DFT results

We ran WC on a neutral As vacancy (next to 1 B) in In2BAs3 (space group P3m1) (under +3% of biaxial strain in the (0001) plane (on the ordered crystal's own axes), 24-atom cell, from the pure elements) (remark: doubtful: it includes the strain energy of another functional's geometry) and found that its defect formation enthalpy ΔHf is 2.29 eV.

We ran MACE-MPA-0 (machine-learned potential) on a H_i× center in In2GaAlO6 (space group R3) (40-atom cell, from the pure elements) and found that its defect formation enthalpy ΔHf is 0.37 eV.

We ran PET-OMAD-S (machine-learned potential) on a Se_Pb× center (next to 1 S and 5 Se) in Pb2SSe (space group P4/nmm) (32-atom cell, from the pure elements) (remark: doubtful: it includes the strain energy of another functional's geometry) and found that its defect formation enthalpy ΔHf is 2.08 eV.

When a Ga_Al× center (site 1 of 3) in YGa2Al3N6 (space group Cm) (36-atom cell, from the pure elements) is calculated with GGA-PBEsol (remark: doubtful: it includes the strain energy of another functional's geometry), the defect formation enthalpy ΔHf is 1.78 eV.